Computed values

Calculations on CoCu2 in P-6m2 with PET-OMat-S (machine-learned potential) yield a shear modulus (Hill average) of 58.58 GPa, a Young's modulus (Hill average) of 156.4 GPa, an elastic constant C11 of 258.8 GPa, an elastic constant C12 of 142.2 GPa, an elastic constant C13 of 86.30 GPa and an elastic constant C33 of 274.8 GPa.
With PET-OMat-S (machine-learned potential), we obtain for Ni6Zn2C in Fm-3m a shear modulus (Hill average) of 76.87 GPa, a Young's modulus (Hill average) of 201.8 GPa, an elastic constant C11 of 258.6 GPa, an elastic constant C12 of 139.8 GPa, an elastic constant C44 of 91.38 GPa and a Poisson's ratio (Hill average) of 0.312.
With PET-OMat-S+D3(BJ) (machine-learned potential), we obtain for Ga2AlInTeSeS2 in Cm a shear modulus (Hill average) of 18.44 GPa, a Young's modulus (Hill average) of 46.00 GPa, a highest zone-centre vibration of the computed cell of 405.3 cm⁻¹, an energy of mixing from Ga2AlInSe2S2 and Ga2AlInTe2S2 in the P3m1 structure of 1.209 meV/atom and a Poisson's ratio (Hill average) of 0.247.
With PET-OMAD-S (machine-learned potential), we obtain for Zr₂WGe₂ in P4/mbm a shear modulus (Hill average) of 92.18 GPa, a Young's modulus (Hill average) of 232.1 GPa, an elastic constant C11 of 274.9 GPa, an elastic constant C12 of 142.4 GPa, an elastic constant C13 of 96.60 GPa and an elastic constant C33 of 236.1 GPa.
With DFT-PBEsol, we obtain for Zn₃HgSe₂Te₂ in Amm2 a shear modulus (Hill average) of 21.40 GPa, a Young's modulus (Hill average) of 56.64 GPa, a Poisson's ratio (Hill average) of 0.324, a longitudinal speed of sound in a polycrystal of 3.608 km/s, a transverse speed of sound in a polycrystal of 1.843 km/s and an elastic Debye temperature of 205.7 K.
Calculations on ThNiPb in F4̄3m with DFT-PBEsol yield a shear modulus (Hill average) of 50.65 GPa, a Young's modulus (Hill average) of 130.7 GPa, an elastic constant C11 of 220.2 GPa, an elastic constant C12 of 45.16 GPa and an elastic constant C44 of 34.53 GPa.
Calculations on WPd₇ in I4/mmm with EAM (force field) yield a shear modulus (Hill average) of 38.54 GPa, a Young's modulus (Hill average) of 107.7 GPa, an elastic constant C11 of 198.6 GPa, an elastic constant C12 of 156.0 GPa, an elastic constant C13 of 164.8 GPa and an elastic constant C33 of 199.3 GPa.
With MACE-MPA-0 (machine-learned potential), we obtain for Ta₃W₃Mo in R3m a shear modulus (Hill average) of 101.4 GPa, a Young's modulus (Hill average) of 273.9 GPa, an elastic constant C11 of 439.1 GPa, an elastic constant C12 of 233.3 GPa, an elastic constant C13 of 253.8 GPa and an elastic constant C33 of 391.3 GPa.
Calculations on In₄GaAs₂Sb₃ in I4̄m2 with PET-MAD-S 1.6 (machine-learned potential) yield a shear modulus (Hill average) of 24.35 GPa, a Young's modulus (Hill average) of 62.56 GPa, an elastic constant C11 of 84.74 GPa, an elastic constant C12 of 21.55 GPa, an elastic constant C13 of 37.88 GPa and an elastic constant C33 of 71.32 GPa.
Calculations on Ti₂PdCu₂Zn₂ in R3̄m with PET-OMat-S (machine-learned potential) yield a shear modulus (Hill average) of 39.18 GPa, a Young's modulus (Hill average) of 106.3 GPa, an elastic constant C11 of 232.3 GPa, an elastic constant C12 of 95.88 GPa, an elastic constant C13 of 66.20 GPa and an elastic constant C33 of 197.4 GPa.
With SevenNet-0 (machine-learned potential), we obtain for BaCuCrTe₃ in P2₁/m a shear modulus (Hill average) of 14.00 GPa, a Young's modulus (Hill average) of 37.30 GPa, a Poisson's ratio (Hill average) of 0.332, a longitudinal speed of sound in a polycrystal of 3.017 km/s, a transverse speed of sound in a polycrystal of 1.514 km/s and an elastic Debye temperature of 164.9 K.
Calculations on Ta2CoNi5Al4 in I4/mmm with MACE-MPA-0 (machine-learned potential) yield a shear modulus (Hill average) of 78.87 GPa, a Young's modulus (Hill average) of 206.5 GPa, a highest zone-centre vibration of the computed cell of 350.5 cm⁻¹, an energy of mixing from TaCo3Al2 and TaNi3Al2 in the P4/mmm structure of 4.140 meV/atom, a Poisson's ratio (Hill average) of 0.309 and a longitudinal speed of sound in a polycrystal of 5.641 km/s.
Calculations on HfVTa4Si4 in P4/m with MACE-MPA-0 (machine-learned potential) yield a shear modulus (Hill average) of 120.2 GPa, a Young's modulus (Hill average) of 300.3 GPa, a highest zone-centre vibration of the computed cell of 423.8 cm⁻¹, an energy of mixing from VTa2Si2 and HfTa2Si2 in the P4/mbm structure of 12.93 meV/atom, a Poisson's ratio (Hill average) of 0.249 and a longitudinal speed of sound in a polycrystal of 5.601 km/s.
Calculations on Fe₂Co₂Ni in R3m with MACE-MPA-0 (machine-learned potential) yield a shear modulus (Hill average) of 40.41 GPa, a Young's modulus (Hill average) of 111.4 GPa, an elastic constant C11 of 257.0 GPa, an elastic constant C12 of 110.1 GPa, an elastic constant C13 of 89.08 GPa and an elastic constant C33 of 290.9 GPa.
With PET-OMAD-S+D3(BJ) (machine-learned potential), we obtain for In₂Al₃Ga₃Te₄S₄ in Cm a shear modulus (Hill average) of 18.75 GPa, a Young's modulus (Hill average) of 48.22 GPa, a highest zone-centre vibration of the computed cell of 392.5 cm⁻¹, an energy of mixing from InGa3Te2S2 and InAl3Te2S2 in the P3m1 structure of -11.09 meV/atom and a Poisson's ratio (Hill average) of 0.286.
With SevenNet-0 (machine-learned potential), we obtain for SrMg2CrN4 in Pmn21 a shear modulus (Hill average) of 28.47 GPa, a Young's modulus (Hill average) of 76.84 GPa, a Poisson's ratio (Hill average) of 0.349, a longitudinal speed of sound in a polycrystal of 5.834 km/s, a transverse speed of sound in a polycrystal of 2.808 km/s and an elastic Debye temperature of 389.6 K.
With SevenNet-l3i5+D3(BJ) (machine-learned potential), we obtain for ZnCdGe₂O₆ in R3 a shear modulus (Hill average) of 86.87 GPa, a Young's modulus (Hill average) of 225.2 GPa, a highest zone-centre vibration of the computed cell of 703.4 cm⁻¹, an energy of mixing from ZnGeO3 and CdGeO3 in the R3c structure of 18.16 meV/atom, a Poisson's ratio (Hill average) of 0.296 and a longitudinal speed of sound in a polycrystal of 6.653 km/s.
With EAM (force field), we obtain for Co₂₁Ni₂Pt in Immm a shear modulus (Hill average) of 60.83 GPa, a Young's modulus (Hill average) of 163.8 GPa, a highest zone-centre vibration of the computed cell of 312.9 cm⁻¹, an energy of mixing from Co7Pt and Co7Ni in the Fm-3m structure of -2.025 meV/atom, a Poisson's ratio (Hill average) of 0.346 and a longitudinal speed of sound in a polycrystal of 5.209 km/s.
Calculations on SrBaCaNSb in Pmmm with DFT-PBEsol yield a shear modulus (Hill average) of 37.30 GPa, a Young's modulus (Hill average) of 89.33 GPa, an energy of mixing from SrCa2NSb and SrBa2NSb in the P4/mmm structure of 35.37 meV/atom, a Poisson's ratio (Hill average) of 0.198, a longitudinal speed of sound in a polycrystal of 4.509 km/s and a transverse speed of sound in a polycrystal of 2.769 km/s.
Calculations on Cu2ZnGeTe2Se2 in Fmm2 with PET-MAD-S 1.6 (machine-learned potential) yield a shear modulus (Hill average) of 25.64 GPa, a Young's modulus (Hill average) of 66.89 GPa, a highest zone-centre vibration of the computed cell of 233.8 cm⁻¹, an energy of mixing from Cu2ZnGeTe4 and Cu2ZnGeSe4 in the I-42m structure of 17.96 meV/atom, a Poisson's ratio (Hill average) of 0.304 and a longitudinal speed of sound in a polycrystal of 3.982 km/s.
Calculations on Ti₂Ga₅ in P4/mbm with PET-OMat-S (machine-learned potential) yield a shear modulus (Hill average) of 50.53 GPa, a Young's modulus (Hill average) of 126.6 GPa, an elastic constant C11 of 150.3 GPa, an elastic constant C12 of 24.48 GPa, an elastic constant C13 of 72.22 GPa and an elastic constant C33 of 135.0 GPa.
Calculations on Cu4Pd2Co8NiPt in I4/mmm with EAM (force field) (remark: doubtful: it relaxed to a cell whose proportions differ from the given one's by over 8%) yield a shear modulus (Hill average) of 55.94 GPa, a Young's modulus (Hill average) of 150.6 GPa, a highest zone-centre vibration of the computed cell of 289.1 cm⁻¹, an energy of mixing from Cu2PdCo4Ni and Cu2PdCo4Pt in the P4/mmm structure of 0.702 meV/atom, a Poisson's ratio (Hill average) of 0.346 and a longitudinal speed of sound in a polycrystal of 4.786 km/s.
Calculations on Rb₂PdBr₃I in Amm2 with DFT-PBEsol yield a shear modulus (Hill average) of 6.23 GPa, a Young's modulus (Hill average) of 15.61 GPa, a highest zone-centre vibration of the computed cell of 252.3 cm⁻¹, a Poisson's ratio (Hill average) of 0.252, a longitudinal speed of sound in a polycrystal of 2.163 km/s and a transverse speed of sound in a polycrystal of 1.245 km/s.
With PET-OMat-S (machine-learned potential), we obtain for FeCu3Sb4Te4 in Pm (remark: not the ground state) a shear modulus (Hill average) of 13.68 GPa, a Young's modulus (Hill average) of 37.16 GPa, a highest zone-centre vibration of the computed cell of 203.2 cm⁻¹, an energy of mixing from CuSbTe and FeSbTe in the Pnma structure of 6.445 meV/atom, a Poisson's ratio (Hill average) of 0.359 and a longitudinal speed of sound in a polycrystal of 3.249 km/s.
Calculations on FrZnAs in P6̄m2 with PET-MAD-S 1.6 (machine-learned potential) yield a shear modulus (Hill average) of 19.87 GPa, a Young's modulus (Hill average) of 50.18 GPa, an elastic constant C11 of 84.83 GPa, an elastic constant C12 of 27.00 GPa, an elastic constant C13 of 10.94 GPa and an elastic constant C33 of 59.28 GPa.
Calculations on Al4B4P2Sb5As in P1 with PET-MAD-S 1.6 (machine-learned potential) yield a shear modulus (Hill average) of 44.93 GPa, a Young's modulus (Hill average) of 111.8 GPa, a highest zone-centre vibration of the computed cell of 569.4 cm⁻¹, an energy of mixing from Al2B2PAs3 and Al2B2PSb3 in the Cm structure of 39.61 meV/atom, a Poisson's ratio (Hill average) of 0.244 and a Vickers hardness (empirical estimate) of 6.784 GPa.
With PET-OMat-S (machine-learned potential), we obtain for La₂ZrScBiSb in Imm2 a shear modulus (Hill average) of 26.54 GPa, a Young's modulus (Hill average) of 69.45 GPa, an energy of mixing from La2Sc2BiSb and La2Zr2BiSb in the I4mm structure of 22.55 meV/atom, a Poisson's ratio (Hill average) of 0.308, a longitudinal speed of sound in a polycrystal of 3.686 km/s and a transverse speed of sound in a polycrystal of 1.940 km/s.
With SevenNet-0 (machine-learned potential), we obtain for Ti₇AlO₁₂ in P1 a shear modulus (Hill average) of 56.51 GPa, a Young's modulus (Hill average) of 153.7 GPa, a highest zone-centre vibration of the computed cell of 575.6 cm⁻¹, an energy of mixing from Al2O3 and Ti2O3 in the Pbcn structure of 21.73 meV/atom, a Poisson's ratio (Hill average) of 0.360 and a longitudinal speed of sound in a polycrystal of 7.544 km/s.
Calculations on Sc₂Te₃ in R3̄ with DFT-PBEsol yield a shear modulus (Hill average) of 25.99 GPa, a Young's modulus (Hill average) of 63.45 GPa, an elastic constant C11 of 68.67 GPa, an elastic constant C12 of 19.84 GPa, an elastic constant C13 of 24.11 GPa and an elastic constant C33 of 67.59 GPa.
Calculations on Nb₈Sn in I4/mmm with MACE-MPA-0 (machine-learned potential) yield a shear modulus (Hill average) of 35.53 GPa, a Young's modulus (Hill average) of 99.56 GPa, an elastic constant C11 of 215.8 GPa, an elastic constant C12 of 147.3 GPa, an elastic constant C13 of 128.9 GPa and an elastic constant C33 of 269.3 GPa.
Calculations on ordered Hf₀.₅Ti₀.₅Ag₅ in I4/mmm with SevenNet-0 (machine-learned potential) yield a shear modulus (Hill average) of 16.52 GPa, a Young's modulus (Hill average) of 46.79 GPa, a highest zone-centre vibration of the computed cell of 190.1 cm⁻¹, an energy of mixing from HfAg5 and TiAg5 in the P4/mmm structure of -4.957 meV/atom, a Poisson's ratio (Hill average) of 0.416 and a longitudinal speed of sound in a polycrystal of 3.408 km/s.
Calculations on TiMo₂SiC₄ in P3m1 with PET-OMAD-S (machine-learned potential) (remark: doubtful: it relaxed to a cell whose proportions differ from the given one's by over 8%) yield a shear modulus (Hill average) of 58.39 GPa, a Young's modulus (Hill average) of 160.1 GPa, an elastic constant C11 of 295.1 GPa, an elastic constant C12 of 150.2 GPa, an elastic constant C13 of 153.6 GPa and an elastic constant C33 of 367.3 GPa.